TlLiS<sub>2</sub> [No. 122] | r2SCAN+rVV10 | E<sub>f</sub>: -0.8 eV/atom
chalcopyrite cadmium silicon diphosphide | r2SCAN | E<sub>f</sub>: -0.3 eV/atom; vs experiment: formation enthalpy -108.8 kJ/mol, or -0.2819 eV/atom
Fe<sub>3</sub>Ni<sub>6</sub>Si<sub>3</sub>O<sub>16</sub> [No. 8] | r2SCAN | E<sub>f</sub>: -1.9 eV/atom
FeMn<sub>3</sub>Y<sub>2</sub> [No. 12] | PBE | E<sub>f</sub>: 0.1 eV/atom